First-principles data

Crystal; System; Method; Remark; Result
aluminium nitride (AlN); Mg_Al–Ca_Al pair, charge +1, spin 3/2, about Cs symmetry, nucleus: Al with 4 N at 1.86 to 1.90 Å, 5.24 Å from the atom with the most spin, mean of 2 alike; hybrid DFT (HSE06); "a state with opposed spins is lower; the ground state is unsure"; "²⁷Al C_Q 6.31 MHz; asymmetry parameter η 0.66; Voronoi atomic spin population ρ -0.004 electrons; integrated s spin density inside the atomic PAW sphere -0.003 electrons; p-projected spin magnetization within the atom's PAW sphere -0.006 electrons; integrated d spin density inside the atomic PAW sphere 0.004 electrons"
α-aluminum(III) oxide; point defect Rh_i, charge 0, spin 1/2, about C1 symmetry, nucleus: Al with 5 O at 1.78 to 2.20 Å and 1 Rh at 2.16 Å, 2.16 Å from the atom with the most spin; PBEsol on HSE06 geometries; -; "²⁷Al C_Q -16.1 MHz; Voronoi atomic spin population ρ -0.014 electrons"